Compound, Case, Functional, Remark, "Log10 of the net rate per site in s⁻¹, ignoring competing reactions (150 °C)", "Log10 of the net rate per site in s⁻¹, ignoring competing reactions (250 °C)", "Log10 of the net rate per site in s⁻¹, ignoring competing reactions (350 °C)", "Log10 of the net rate per site in s⁻¹, ignoring competing reactions (450 °C)"
"methylated amorphous SiO2 (a model of SiOCH), with 2.8 Si-CH3 and 1.4 OH per nm²", "reaction OH* + BuNH2 → C4H10N* + H2O (BuNH2 = butylamine), 1.45 nm² cell, gas at 10 Pa", transition-state theory on optB88-vdW//r2SCAN+rVV10, r2SCAN+rVV10 missed its lab check on sticking probabilities; one patch of a glass that a learned potential made; the slab may have a lower form, -5.4, -4.3, -3.8, -3.4